First-principles data

| compound | space group | case | method | remark | result | experiment |
|---|---|---|---|---|---|---|
| Sc<sub>2</sub>Ge<sub>2</sub>Te<sub>5</sub> | P-3m1 | - | DFT-LDA | doubtful: it includes the strain energy of another functional's geometry | enthalpy of formation -0.67 eV/atom | - |
| Co<sub>3</sub>NiSi<sub>4</sub> | R3 | uniaxial [0001] strain of +1.2% | GFN1-xTB (tight binding) | - | cell volume per atom 11.7 Å³/atom | - |
| WC-type VN | P-6m2 | - | DFT (PBE) | - | enthalpy of formation -1.20 eV/atom | VN (fcc, Fm-3m): formation enthalpy -217.1 kJ/mol |
| Cu<sub>2</sub>InScO<sub>4</sub> | P-3m1 | - | r²SCAN+D3(BJ) | - | bulk modulus B 148 GPa | - |
| Y<sub>2</sub>AlBN<sub>4</sub> | Cm | pressurized to 2.5 GPa | DFT (PBE) | - | cell volume per atom 13.0 Å³/atom | - |
| tellurium | Cmmm | - | PBE+D3(BJ) | - | density 6.763 g/cm^3; mean NN distance 3.150 Å; a-axis length 4.425 Å; length of lattice vector b 4.487 Å; c-axis length 3.156 Å; shortest Te–X distance (X any atom) 3.150 Å | Te (metallic, P3121): density 6.25 g/cm³ (293 K) |
| ordered Cd<sub>0.2</sub>Zn<sub>0.8</sub>S | R3m | - | Stillinger-Weber (force field) | without LO-TO splitting | top zone-centre optical mode 463 1/cm | - |
| Cd<sub>2</sub>SnZnO<sub>4</sub> | Pm | -1.2% isotropic strain within the (001) plane | PBE+D3(BJ) | - | strain energy per atom 1.513 meV atom⁻¹; mean in-plane stress σ<sub>∥</sub> (positive = tensile) -1.230 GPa | - |
| TiGeSiO<sub>6</sub> | P2 | - | hybrid DFT (HSE06) | - | calculated VBM–CBM gap 6.05 eV | - |
| YBiAl2O6 | R32 | - | DFT (PBEsol) | - | calculated E<sub>g</sub> (direct) 2.572 eV | - |
| wurtzite tin carbide | - | - | WC | - | calculated E<sub>g</sub> (direct) 0.945 eV | - |
| BiAlPAs | Pmm2 | - | DFT (PBEsol) | doubtful | near-Fermi-level density of states (DOS, window half-width ≈ 0.2 eV) 0.185 states/eV per atom | - |
| CuFeSe2 | P3m1 | +0.75% biaxial strain in the (0001) plane | DFT-LDA | - | near-Fermi-level density of states (DOS, window half-width ≈ 0.2 eV) 1.165 states/eV per atom; average electron speed at the Fermi level 1.839 10⁵ m/s; spin polarization P close to the Fermi level -40.14 %; maximum atom-resolved spin moment 3.018 μ_B | - |
| InScO<sub>3</sub> | C2/m | - | DFT (PBE) | - | enthalpy of formation -2.49 eV/atom | - |
| Cu3HgC | Pm-3m | +2.4% biaxial strain in the (001) plane | MACE-MPA-0 (machine-learned potential) | - | minimum optical phonon frequency ω<sub>min</sub> at the Γ point (imaginary modes negative) 75.63 1/cm | - |
| NaBiSSe | R3m | - | DFT (PBE) | - | enthalpy of formation -0.74 eV/atom | - |
| Ca3Ni2Ga7 | R-3m | - | DFT (PBE) | - | total magnetic moment per atom 0.00 μB/atom | - |
| Be<sub>3</sub>ZnSSe<sub>3</sub> | R3m | - | PET-OMat-S (machine-learned potential) | - | bulk modulus B 72 GPa | - |
| Ga3Al3Sb5P | P3m1 | - | PET-OMat-S (machine-learned potential) | - | cell volume per atom 28.6 Å³/atom | - |
| IrIn<sub>6</sub>Si<sub>2</sub>O<sub>8</sub> | Fm-3m | -2.4% isotropic strain within the (001) plane | DFT (PBE) | - | cell volume per atom 15.1 Å³/atom | - |
| In<sub>2</sub>AlP<sub>2</sub>As | P3m1 | - | DFT (PBE) | without LO-TO splitting | top zone-centre optical mode 366 1/cm | - |
| HfNbTe<sub>4</sub> | - | 2D slab | DFT (PBEsol) | - | vacuum work function 4.56 eV | - |
| zinc-blende ZnS | F-43m | +0.8% isotropic strain within the (001) plane | Stillinger-Weber (force field) | - | strain energy per atom 0.654 meV atom⁻¹; mean in-plane stress σ<sub>∥</sub> (positive = tensile) 0.654 GPa | - |
| Si<sub>7</sub>Ge<sub>4</sub>Sn<sub>3</sub> | Cm | +3.6% isotropic strain within the (010) plane | optB88-vdW | - | strain energy per atom 26.71 meV atom⁻¹; mean in-plane stress σ<sub>∥</sub> (positive = tensile) 4.509 GPa | - |
| Nb5P6 | P63/mcm | - | DFT-LDA | - | near-Fermi-level density of states (DOS, window half-width ≈ 0.4 eV) 0.444 states/eV per atom | - |
| TaVC | P-3m1 | - | MACE-MPA-0 (machine-learned potential) | - | cell volume per atom 12.5 Å³/atom | - |
| Pb<sub>2</sub>SbTaO<sub>6</sub> | P4/mmm | - | DFT (PBE) | - | cell volume per atom 14.7 Å³/atom | - |
| ordered Sn<sub>0.5</sub>Ge<sub>0.5</sub>S | Cmc2<sub>1</sub> | - | DFT-LDA | - | electron effective mass 0.31 m₀ | - |
| ZrWSn<sub>2</sub>Se<sub>4</sub>S<sub>4</sub> | C2/m | - | DFT (r2SCAN) | - | a-axis length 12.91 Å; length of lattice vector b 7.764 Å; c-axis length 7.238 Å; density 5.222 g/cm^3; mean NN distance 2.539 Å; lattice angle β of the conventional cell 123.0 degrees | - |
| Si<sub>2</sub>O<sub>3</sub>H<sub>2</sub> | R-3 | uniaxial [0001] strain of +1.2% | PET-OMAD-S+D3(BJ) (machine-learned potential) | - | strain energy per atom 0.087 meV atom⁻¹; tension-positive uniaxial stress 0.234 GPa | - |
| Ti<sub>6</sub>VSiC<sub>4</sub> | P-6m2 | +2% isotropic strain within the (10-10) plane | SevenNet-l3i5 (machine-learned potential) | - | strain energy per atom 9.315 meV atom⁻¹; mean in-plane stress σ<sub>∥</sub> (positive = tensile) 5.977 GPa | - |
| Tl<sub>2</sub>InCl<sub>3</sub> | Cmmm | keeping the Tl<sub>2</sub>InBr<sub>3</sub> lattice | HSE06@PBE | - | calculated E<sub>g</sub> (direct) 2.428 eV | - |